Computed values

Calculations on the ScPt3–6H-SiC(000-1) interface with r2SCAN with HSE06 band edges (remark: this method failed its lab check) yield a Schottky barrier height for electrons of 0.83 eV and a Schottky barrier height for holes of 2.08 eV.
With r2SCAN with HSE06 band edges, we obtain for VPt2 on InAlAs2(110) (remark: this method failed its lab check) a Schottky barrier height for electrons of 0.55 eV and a Schottky barrier height for holes of 0.81 eV.